First-principles data

In2Sr3Ge (space group Cmcm) by isotropic Eliashberg theory in r2SCAN -> superconducting temperature by isotropic Eliashberg theory 0.0 K
ZrAsSe (space group P4/nmm), spin-orbit: if heavy by isotropic Eliashberg theory in r2SCAN -> superconducting temperature by isotropic Eliashberg theory 1.7 K
W7Zr (space group P4/mmm) by isotropic Eliashberg theory in r2SCAN -> superconducting temperature by isotropic Eliashberg theory 0.0 K
ScBC (space group P6_3/mmc) by isotropic Eliashberg theory in r2SCAN -> superconducting temperature by isotropic Eliashberg theory 0.0 K